DFT results

mBEEF predicts that W2AlC [P63/mmc] (-2.25% biaxial strain in the (10-10) plane) has an atomic volume of 12.6 Å³ per atom.
GGA-PBEsol predicts that Cu [Fm-3m] (+1% uniaxial strain along [001]) has a calculated band-gap energy of 0.00 eV. In experiments on unstrained Cu (Fm-3m), the band gap is 0 eV (a metal, no gap).
LDA predicts that Li2H4O2BrI [#25] (remark: doubtful) has a harmonic average of the effective mass of holes over crystal directions of 0.689 m_e.
MACE-MPA-0+D3(BJ) (machine-learned potential) predicts that Mg3Hf2ZrIr3In3 [#44] has a polycrystalline shear modulus in the Voigt-Reuss-Hill approximation of 60.52 GPa, a polycrystalline Young's modulus (Hill) of 161.6 GPa, a max. Γ phonon freq. (computed cell) of 323.6 cm^-1, an E_mix (ref. MgZrIrIn and MgHfIrIn, both F-43m) of -1.918 meV per atom, a polycrystalline Poisson's ratio ν (Hill average) of 0.335 and a longitudinal sound speed in the polycrystalline material of 4.619 km s⁻¹.
HSE gives HfSn2 [#63] (-2.25% biaxial strain parallel to (001)) an atomic volume of 22.0 Å³ per atom.
HSE gives Ga3Al2AsN2P2 [Cm] (remark: doubtful: the gap is so narrow that the bands may be inverted) a conduction-band effective mass of 0.16 m_e.
GGA-PBEsol gives Sr2BiH2 [#139] (lattice parameters set to Sr2BiF2 values) a DOS near EF (about ±0.2 eV) of 0.156 states/eV per atom.
PET-OMAD-S (machine-learned potential) predicts that ordered Sc0.5Al0.5N [#164] (remark: without LO-TO splitting) has a top zone-centre optical mode of 738 cm^-1.
r²SCAN predicts that LuZrTaO6 [P42nm] has a harmonic average of the effective mass of holes over crystal directions of 2.792 m_e.
GGA-PBEsol gives Y2HfZn3 [C2/m] a DOS near EF (about ±0.4 eV) of 0.896 states/eV per atom and a max. Γ phonon freq. (computed cell) of 190.4 cm^-1.
PET-MAD-S 1.6 (machine-learned potential) predicts that ordered Ba0.375Sr0.625Ge2 [#6] has a compression modulus of 34 GPa.
r²SCAN predicts that ScAlRh2 [#225] (lattice parameters set to ScZrRh2 values) (remark: without LO-TO splitting) has a top zone-centre optical mode of 229 cm^-1.
HSE gives Hf5TiS6 [#189] a calculated band-gap energy of 0.00 eV.
r²SCAN gives ordered In0.75Al0.25Sb0.75As0.25 [#8] a lowest optical phonon frequency at Γ (imaginary shown as negative) of 48.65 cm^-1.
PET-OMat-S (machine-learned potential) predicts that PtRh5 [#189] has a lowest optical phonon frequency at Γ (imaginary shown as negative) of 114.5 cm^-1.
r²SCAN predicts that ordered Mg2Sn0.5Si0.5O4 [#156] has an atomic volume of 11.3 Å³ per atom.
HSE gives ordered In0.4Ga0.2Al0.4N [#119] a calculated band-gap energy of 2.16 eV.
HSE predicts that AlBN2 [Pc] (+1% uniaxial strain along [001]) has a calculated minimum direct band gap of 4.452 eV.
PET-OMAD-S (machine-learned potential) predicts that Sr2Ca2Cd2P2BiSb [#8] has a compression modulus of 40 GPa.
GGA-PBEsol predicts that Cs2SrI3Cl [Immm] has an atomic volume of 48.5 Å³ per atom.
GGA-PBEsol predicts that TaPt4 [#87] has a compression modulus of 287 GPa.
HSE gives CsCdBiBr6 [P312] a calculated band-gap energy of 4.43 eV.
MACE-MPA-0 (machine-learned potential) predicts that RuNi4Al5 [#123] has an atomic volume of 12.4 Å³ per atom.
SG4 gives Hg2ZnSeTe2 [#44] (under an applied pressure of 6 GPa) (remark: without LO-TO splitting) a top zone-centre optical mode of 228 cm^-1.